When γ-silicon nitride (Fd-3m) (at 4 GPa) is calculated with GGA-PBEsol, the enthalpy relative to the I-43d structure is -39.68 meV/atom.